Calculated properties

cubic Nb₃Zr (space group Fm-3m)
functional: DFT (r2SCAN)
ρ: 8.061 g/cc
average nearest-neighbor distance: 2.914 angstrom
cell parameter a: 6.730 angstrom
average distance from the Zr site to its 8 nearest neighbors: 2.914 angstrom